Computed values

According to PBEsol, a (10-11) slab of In6Sn7 in R-3m, No. 166 (10.9 Å thick layer) (remark: doubtful: the cells may differ in a second way, such as a distortion that only some of them made, so their differences needn't come from the stated change) has a work function φ of 3.99 eV. At the rVV10+SOC level, a 2D sheet of NpOI in P4/nmm, No. 129 (layer count 1) (remark: doubtful) shows a work function φ of 3.81 eV. At the r2SCAN+D4 level, Ga5P2AsSb2 in C2, No. 5 shows a calculated max. energy gap near E_F of 0.634 eV and a calculated E_LUMO − E_HOMO of 0.634 eV. At the rev-vdW-DF2 level, a (0 1 0) slab of ZrPdSn in Pnma, No. 62 (6.8 Å thick layer) shows an electronic DOS in a window of about ±0.2 eV centered on the Fermi energy of 0.952 states/eV per atom. At the LDA level, a 2D sheet of Hf2TiTe6 in C2/m, No. 12 (layer count 1) shows a calculated band gap of 0.00 eV. At the HSE06 level, a neutral missing Os atom (v_Os) in Sr2OsH6 in Fm-3m, No. 225 (supercell of 72 atoms) shows a calculated max. energy gap near E_F of 2.995 eV, a calculated E_LUMO − E_HOMO of 0.000 eV, a M_tot per cell of 2 μB and a largest local spin magnetic moment μ_spin of 0.171 μB. According to SevenNet-0+D3(BJ) (machine-learned potential), a sheet of C2N2H5Cl in Cmc21 (3 layers) has a cleavage energy of 0.19 J/m². According to r²SCAN, Mn substituting for Cr (site 1 of 2) in CaCrF5 in C2/m (1 in 4) has a M_tot per cell of 1 μB and a largest local spin magnetic moment μ_spin of 3.711 μB. At the HSE06 level, a (10-10) slab of Zn3S2Se in P31m, No. 157 (5.8 Å thick layer) shows an average distance from each atom to its closest neighbor of 2.312 Å, a slab thickness d between the centres of the outermost atoms of 4.280 Å and a smallest interatomic separation of 2.261 Å. According to mBEEF, C3Sn3Si2 in Cm, No. 8 has an electron effective mass m* of 0.27 m_0. At the PBEsol level, ZrSnGeSiO8 in Pm, No. 6 shows a volume per atom of 10.5 Å^3/atom. At the HISS level, a (100)-oriented film of FeCo2Pt (thickness ~7 Å, Ru replacing the outermost Fe atoms) shows an electronic DOS in a window of about ±0.2 eV centered on the Fermi energy of 0.286 states/eV per atom, a spin polarization P close to the Fermi level of -34.28 % and a largest local spin magnetic moment μ_spin of 3.487 μB. According to HISS, a (1 0 0) slab of InMnF3 in Ama2, No. 40 (8.1 Å thick layer) (remark: not the ground state; doubtful: it includes the strain energy of another functional's geometry) has a γ_surf of 0.23 J/m². At the HISS level, a (1 0 0) slab of Cs2OsO2Cl4 in I4/mmm, No. 139 (3.6 Å thick layer) shows an IP of 7.53 eV. At the GFN1-xTB (tight binding) level, ordered Ge0.75Si0.25 in P2_1/m, No. 11 (+2% biaxial strain in the (001) plane ({10-10} of the parent hexagonal lattice)) shows a calculated E_LUMO − E_HOMO of 0.024 eV. At the r²SCAN level, a (1 0 0) slab of LaPd5Al2 in I4/mmm, No. 139 (4.2 Å thick layer) shows a γ_surf of 1.37 J/m². At the r²SCAN level, NaCu4Se3S in P3m1, No. 156 (remark: doubtful: the cell and its end members may not have kept one structure) shows an enthalpy of mixing ΔH_mix from the P-3m1 end members NaCu4S4 and NaCu4Se4 of 25.30 meV per atom. At the mBEEF level, the (010) surface of ZnSe in Pmmn (12.3 Å film) (remark: doubtful: it includes the strain energy of another functional's geometry) shows a γ_surf of 0.20 J/m². Experiment gives ZnSe (F-43m) a surface energy of 0.6 J/m² ((110) face, fracture energy, fracture experiments). At the PBEsol level, a (1 1 0) slab of Ti3FeIr2 in P4/mmm, No. 123 (8.2 Å thick layer) shows a net magnetization of 0.07 Bohr magnetons per atom. According to r²SCAN, Ni4In2SnBi5 in P-42m has a formation energy per atom of 0.05 eV/atom. According to r²SCAN, a neutral missing Pt atom (v_Pt) (site 2 of 4) in Sc2Pt9Zn in P4/mmm, No. 123 (supercell of 24 atoms) has an electronic DOS in a window of about ±0.4 eV centered on the Fermi energy of 0.630 states/eV per atom. At the HISS level, a (0 0 1) slab of LiPoO2Br in P2_1/m, No. 11 (14.3 Å thick layer) shows a calculated band gap of 3.19 eV. At the PBEsol level, the (010) surface of Sr5N2S2 in C2/m (4.9 Å film) shows a calculated direct gap E_g,dir of 1.047 eV. According to PBEsol, a (1 1 0) slab of Sc5NiAg4 in P4/mmm, No. 123 (4.6 Å thick layer) has a γ_surf of 1.23 J/m².